Crystal, Space group, Case, Theory, Remark, Result
MgLaAgSi2, I-4m2, -, r²SCAN, -, "near-Fermi-level density of states (DOS, window half-width ≈ 0.2 eV) 0.420 states/eV per atom"
(010) Sc3TeSe surface, P21/m, 3.9 Å film, TASK, -, "near-Fermi-level density of states (DOS, window half-width ≈ 0.2 eV) 0.678 states/eV per atom"
(110) TaWSi4 surface, P4/mmm, 9.1 Å film, PBEsol, -, "near-Fermi-level density of states (DOS, window half-width ≈ 0.2 eV) 0.635 states/eV per atom"
V3W, Fm-3m, "(110) surface, 10.6 Å film", r²SCAN+SOC, -, "near-Fermi-level density of states (DOS, window half-width ≈ 0.2 eV) 1.261 states/eV per atom"
(11-20) WCo surface, R-3m, 4.0 Å film, optB88-vdW, -, "near-Fermi-level density of states (DOS, window half-width ≈ 0.2 eV) 1.309 states/eV per atom; spin polarization near EF -26.08 %; largest local spin magnetic moment μ_spin 1.116 μ_B"
Ti2PBi, P63/mmc, "(11-20) surface, 3.6 Å film", vdW-DF2, -, "near-Fermi-level density of states (DOS, window half-width ≈ 0.2 eV) 0.835 states/eV per atom"
(110) protactinium dioxide surface, Fm-3m, 3.8 Å film, HISS, -, "near-Fermi-level density of states (DOS, window half-width ≈ 0.2 eV) 0.696 states/eV per atom"
Ca2BiS, R-3m, "(11-20) surface, 8.0 Å film", r²SCAN, doubtful, "near-Fermi-level density of states (DOS, window half-width ≈ 0.2 eV) 0.285 states/eV per atom"
PtSi, I4/mcm, "(101) surface, 8.0 Å film", LDA, -, "near-Fermi-level density of states (DOS, window half-width ≈ 0.2 eV) 0.479 states/eV per atom"
TaNbNi, Fddd, "(010) surface, 6.3 Å film", MVS, -, "near-Fermi-level density of states (DOS, window half-width ≈ 0.2 eV) 1.105 states/eV per atom"
(010) Y6N5F surface, C2/m, 15.5 Å film, AM05, -, "near-Fermi-level density of states (DOS, window half-width ≈ 0.2 eV) 0.241 states/eV per atom"
Rh2AgZn3, P4/mmm, -, WC, -, "near-Fermi-level density of states (DOS, window half-width ≈ 0.2 eV) 0.256 states/eV per atom"
TiV2, -, "(110)-oriented slab, about 9 Å thick, with Zr for the outermost Ti", HSE06, -, "near-Fermi-level density of states (DOS, window half-width ≈ 0.2 eV) 1.101 states/eV per atom"
(010) Ti2TaRu3 surface, Cmmm, 6.5 Å film, r²SCAN, -, "near-Fermi-level density of states (DOS, window half-width ≈ 0.2 eV) 0.779 states/eV per atom"
V5RhPt4, P4/mmm, "(101) surface, 10.6 Å film", SOGGA, -, "near-Fermi-level density of states (DOS, window half-width ≈ 0.2 eV) 1.050 states/eV per atom"
YbIn3, Pm-3m, "(111) surface, 5.3 Å film", PBEsol, doubtful, "near-Fermi-level density of states (DOS, window half-width ≈ 0.2 eV) 0.757 states/eV per atom"
Rh5Cu, P4/mmm, "(110) surface, 7.6 Å film", r²SCAN, -, "near-Fermi-level density of states (DOS, window half-width ≈ 0.2 eV) 1.722 states/eV per atom"
Ti3Ru, Fm-3m, -, r²SCAN, -, "near-Fermi-level density of states (DOS, window half-width ≈ 0.2 eV) 0.689 states/eV per atom; ⟨vF⟩ 4.242 10⁵ m/s; spin polarization near EF 0.66 %; largest local spin magnetic moment μ_spin 1.369 μ_B"
WNiAl, Cmmm, -, SOGGA, -, "near-Fermi-level density of states (DOS, window half-width ≈ 0.2 eV) 0.634 states/eV per atom"
Ta3Mo2Rh, Cmmm, -, HSE06, -, "near-Fermi-level density of states (DOS, window half-width ≈ 0.2 eV) 0.310 states/eV per atom"
SrLaCu2As2, P-3m1, -, r²SCAN+SOC, -, "near-Fermi-level density of states (DOS, window half-width ≈ 0.2 eV) 0.328 states/eV per atom"
Hf2CN, P4/nmm, "(100) surface, 4.8 Å film", PBEsol, -, "near-Fermi-level density of states (DOS, window half-width ≈ 0.2 eV) 0.508 states/eV per atom"
(10-10) NiAgCu4 surface, P-3m1, 9.0 Å film, vdW-DF-C09, -, "near-Fermi-level density of states (DOS, window half-width ≈ 0.2 eV) 0.542 states/eV per atom; spin polarization near EF -8.16 %; largest local spin magnetic moment μ_spin 0.108 μ_B"
(001) CoPt2 surface, I41/amd, 11.4 Å film, r²SCAN, -, "near-Fermi-level density of states (DOS, window half-width ≈ 0.2 eV) 0.924 states/eV per atom; spin polarization near EF -42.73 %; largest local spin magnetic moment μ_spin 2.310 μ_B"